NaLi2SiF8 (space group #10) by DFT (r2SCAN) => mh* at 15° from [10−1] 4.6 m0, mh* at 16° from [101] 12 m0, effective mass of holes in the b direction 22 m0
Ce4ZrO10 (space group R-3m) by DFT (r2SCAN) => per-atom electron population of the occupied O(2p) states 4.7, barycentre of the filled part of the O 2p band referenced to the valence band edge Ev -1.86 eV
Ti3Ni3PdAs4 (space group #6) by DFT (r2SCAN) => ρλ along the worst axis 134 ×10⁻¹⁶ Ω m²
α-lithium aluminum hydride by DFT (r2SCAN) => elastic modulus c11 27.4 GPa, elastic modulus c12 3.2 GPa, elastic modulus c13 10.6 GPa, elastic modulus c22 30.5 GPa, elastic modulus c23 11.4 GPa, elastic modulus c33 29.5 GPa
CsTlAsH (space group P3m1) by r2SCAN+rVV10 shifted to the HSE06 gap => refractive index n (λ → ∞) 2.71, high-frequency dielectric constant 7.33, refractive index at 589 nm 3.51, static electronic birefringence 0.427, birefringence value (Δn) at λ = 589 nm 0.884, direct absorption edge (α = 1 μm⁻¹) 1.70 eV
PdSc6Se3S2 (space group #12) by DFT (r2SCAN) => average volume per atom 19.5 Å3/atom
Rb3TlPa2Se6 (space group C2/m) by r2SCAN+rVV10 => shortest Pa–Se distance 2.71 Å, shortest Tl–Se distance 3.22 Å, shortest Rb–Se distance 3.30 Å
MgCrF6 (space group R-3) by r2SCAN+U => shortest Cr–F distance 1.83 Å, shortest Mg–F distance 1.98 Å
Y3Ir7Zn2 (space group R-3m) by DFT (r2SCAN) => shortest Ir–Zn distance 2.56 Å, NN Ir–Ir separation 2.61 Å, shortest Y–Ir distance 3.05 Å, shortest Y–Zn distance 3.10 Å
Pd5AuIn4 (space group #123) by DFT (r2SCAN) => L* 78, a* value 5, CIE b* 11, C*ab 12
C11H6N2O (space group #14) by r2SCAN+rVV10 shifted to the HSE06 gap => refractive index n (λ → ∞) 1.80, high-frequency dielectric constant 3.26, refractive index at 589 nm 1.87, static electronic birefringence 0.349, birefringence value (Δn) at λ = 589 nm 0.387, Abbe number (νd) 16
Y5IrSe4 (space group #139) by DFT (r2SCAN) => avg. Bader vol. (Y) 15.9 Å³, avg. Bader vol. (Ir) 34.7 Å³, avg. Bader vol. (Se) 31.6 Å³
Sc2TiTe4 (space group #12) by r2SCAN+rVV10 => shear modulus G 32.1 GPa, elastic modulus (E) 79.0 GPa, Poisson's ratio 0.23, crystallographic density Dx 5.58 g cm⁻³, inverse volume compressibility 48.9 GPa, universal anisotropy index A^U 0.31
Ba8PdGa2 (space group C2/m) by r2SCAN+rVV10 => avg. Bader vol. (Ba) 47.7 Å³, avg. Bader vol. (Pd) 42.5 Å³, avg. Bader vol. (Ga) 55.6 Å³
ordered Ba0.8Ca0.2Cl2 (space group #166) by r2SCAN+rVV10 => shortest Ca–Cl distance 2.77 Å, shortest Ba–Cl distance 3.11 Å
Y2ScZn6 (space group #191) by DFT (r2SCAN) => NN Zn–Zn separation 2.49 Å, shortest Sc–Zn distance 3.03 Å, shortest Y–Zn distance 3.07 Å
HfRu6Ga5 (space group #65) by DFT (r2SCAN) => ΔEf -0.46 eV/atom
Mg6RhAu3 (space group #11) by DFT (r2SCAN) => avg. Bader vol. (Mg) 6.1 Å³, avg. Bader vol. (Rh) 36.9 Å³, avg. Bader vol. (Au) 33.7 Å³
Rb2ZrBr4Cl2 (space group I4/mmm) by hybrid DFT (HSE06) => calculated minimum direct band gap 3.77 eV, calculated Eg (with SOC) 3.71 eV
Ba3Lu2O6 (space group #139) by DFT (r2SCAN) => per-atom electron population of the occupied O(2p) states 5.2, barycentre of the filled part of the O 2p band referenced to the valence band edge Ev -1.56 eV
MgAu5Zn2 (space group #42) by DFT (r2SCAN) => avg. Bader vol. (Mg) 5.5 Å³, avg. Bader vol. (Au) 20.5 Å³, avg. Bader vol. (Zn) 12.4 Å³
BaFe2F7 (space group #14) by hybrid DFT (HSE06) => calculated minimum direct band gap 3.71 eV
Ti5MoMn6 (space group Immm) by DFT (r2SCAN) => Fermi-level DOS projected onto Ti 3d orbitals (per eV per Ti atom) 0.47, Fermi-level DOS projected onto Mo 4d orbitals (per eV per Mo atom) 0.22, Fermi-level DOS projected onto Mn 3d orbitals (per eV per Mn atom) 0.83
Gd6NpO12 (space group #148) by r2SCAN+U => EFG Vzz (Gd) -21.5 ×10²¹ V/m², Gd quadrupolar asymmetry parameter ηQ 0.38, unsigned quadrupole coupling constant (QCC) of Gd 659 MHz, Gd NQR frequency ν_NQR (highest line) 337 MHz
HfIrPt2 (space group P4/mmm) by DFT (r2SCAN) => density of states at the Fermi energy 0.64 per eV per atom
La3Ga4Al7 (space group #12) by DFT (r2SCAN) => average QTAIM charge of La 1.26 e, average QTAIM charge of Ga -1.53 e, average QTAIM charge of Al 0.33 e
Na3CrN3 (space group #36) by DFT (r2SCAN) => average volume per atom 13.7 Å3/atom
CaAg2RuF8 (space group #10) by DFT (r2SCAN) => avg. Bader vol. (Ag) 19.6 Å³, avg. Bader vol. (Ca) 12.4 Å³, avg. Bader vol. (Ru) 10.8 Å³, avg. Bader vol. (F) 13.7 Å³
Sc4GaSnO (space group Cmcm) by DFT (r2SCAN) => per-atom electron population of the occupied Sn(5s) states 1.4, Sn 5s-band center vs. EF (occupied states) -7.89 eV, per-atom electron population of the occupied Sn(5p) states 3.4, Sn 5p-band center vs. EF (occupied states) -2.44 eV, per-atom electron population of the occupied O(2p) states 4.9, O 2p-band center vs. EF (occupied states) -6.72 eV
MoNi6Ga (space group #123) by DFT (r2SCAN) => density of states at the Fermi energy 0.81 per eV per atom
Ba2Cu2PtO6 (space group #166) by DFT (r2SCAN) => electron density-of-states effective mass 4.7 m0, effective density of states for electrons at room temperature 2.6e+20 cm⁻³, CB1–CB2 separation within the CBM spin channel 0.14 eV, hole effective mass mh* 5.9 m0, m*_DOS,h 9.3 m0, effective density of states in the valence band at room temperature 7.1e+20 cm⁻³
indium monoselenide (space group #139) by DFT (r2SCAN) => σ_abs/V for a small spherical nanoparticle in water at λ = 400–700 nm 6.3 μm²/μm³, σ_abs/V for a small spherical nanoparticle in water at λ = 700–1350 nm 0.52 μm²/μm³